Calculations on an N atom (in C7H13N2Zr; bonded to 2 H and Zr; donating an H bond to N) of the adsorbed product of the step N-Zr(C5H5)(NMe2)2* + NH3 → N-Zr(C5H5)(NH2)(NMe2)* + HNMe2 (earlier: ZrCp(NMe2)3 binds at N-H and loses NMe2 as HNMe2) on (0001) surface of β-Si$_{3}$N$_{4}$ with NH$_{2}$ and NH coverages of 6.0 and 6.0 nm⁻² (adsorbate coverage of 0.67 per nm²) with r²SCAN on r²SCAN+rVV10 geometries (remark: the product may have lower forms) yield a N Bader charge (ground state) of -1.43 e, a net Bader charge of the core-ionized nitrogen atom, core-hole charge included of -1.30 e and an adsorbate Bader electron gain in the core-hole state (overstates charge transfer) of 0.18. With r²SCAN on r²SCAN+rVV10 geometries, we obtain for an N atom (in C11H25HfN3; bonded to 2 C and Hf) of reacted HfCp(NMe2)3 (turned into C11H25HfN3 (with H2 from the slab, on O)) on α-quartz SiO$_{2}$(0001) surface at a geminal hydroxyl coverage of 9.7 nm⁻² (adsorbate coverage of 0.70 per nm²) (remark: other products may be lower) a N Bader charge (ground state) of -1.26 e, a net Bader charge of the core-ionized nitrogen atom, core-hole charge included of -1.19 e and an adsorbate Bader electron gain in the core-hole state (overstates charge transfer) of 0.13. With r²SCAN on r²SCAN+rVV10 geometries, we obtain for a surface N atom (bonded to 2 H and Al, and to B of the adsorbate; donating 3 H bonds to N; 0.2 Å above the adsorbate-free surface's top heavy atom) beside intact adsorbed BCl3 on NH$_{2}$-terminated AlN(0001) with NH$_{3}$ replacing NH$_{2}$ on one in four of the top Al atoms (adsorbate coverage of 1.00 per nm²) (remark: the slab has an unscreened polarization field) a N Bader charge (ground state) of -1.75 e and a net Bader charge of the core-ionized nitrogen atom, core-hole charge included of -1.50 e.